| formula | space group | theory | remark | formation energy from the elements [eV/atom] | observed |
|---|---|---|---|---|---|
| LaBiAl2O6 | P-3m1 | r2SCAN | - | -2.74 | - |
| HfSnGeSiO8 | Pmmm | MACE-MPA-0 (machine-learned potential) | - | -2.35 | - |
| Ga2InBAs4 | Pm | optB88-vdW | doubtful: it includes the strain energy of another functional's geometry | -0.03 | - |
| Li6BiAs | P4/mmm | LDA | - | -0.68 | - |
| Pb8S3Se3Te2 | Pm | rev-vdW-DF2 | - | -0.52 | - |
| BaSrGa2As2 | Pm | PBE | doubtful: it includes the strain energy of another functional's geometry | -0.71 | - |
| Cd2CrMoO8 | I-4m2 | PBE | doubtful | -1.64 | - |
| CuSbF4 | R-3m | PBE | - | -1.66 | - |
| In2GaAlSe6 | P-6m2 | SevenNet-0 (machine-learned potential) | - | -0.50 | - |
| ordered Si0.5Ge0.5 | Pmma | LDA | doubtful: it includes the strain energy of another functional's geometry | 0.01 | - |
| CdHgBe3Se5 | Imm2 | PET-MAD-S 1.6 (machine-learned potential) | - | -0.71 | - |
| CuCd | Pm-3m | PET-OMat-S (machine-learned potential) | - | 0.06 | - |
| Ti2TaAl5 | Pmm2 | PBE | doubtful: it includes the strain energy of another functional's geometry | -0.35 | - |
| LaSb3O9 | C2221 | SevenNet-l3i5 (machine-learned potential) | - | -1.54 | - |
| tetragonal perovskite SRO | I4/mcm | revPBE | doubtful: it includes the strain energy of another functional's geometry | -1.61 | - |
| lanthanum aluminate (LaAlO3) | P3m1 | PBE | - | -2.73 | LaAlO3 (perovskite, R-3c): formation enthalpy -1801.6 kJ/mol (298 K) |
| Hf3MoNb2N6 | P-3m1 | PBEsol | - | -1.41 | - |
| PbHg2I6 | R3m | r2SCAN+D3(BJ) | doubtful: it includes the strain energy of another functional's geometry | -0.68 | - |
| NbMo3S8 | Pmm2 | optB86b-vdW | doubtful: it includes the strain energy of another functional's geometry | -1.08 | - |
| diplatinum silicide (Pt2Si) | Pnma | PBEsol | - | -0.66 | Pt2Si (I4/mmm): formation enthalpy -0.737 eV/atom (298 K) |
| ordered W0.5Mo0.5O3 | P21 | PBE | doubtful: it includes the strain energy of another functional's geometry | -2.04 | - |
| WMoS2Se2 | P3m1 | PBE | doubtful: it includes the strain energy of another functional's geometry | -0.73 | - |
| NaIn | Pm-3m | MS2 | doubtful: it includes the strain energy of another functional's geometry | -0.03 | - |
| ZrSi4C5 | R3m | SevenNet-l3i5 (machine-learned potential) | - | -0.10 | - |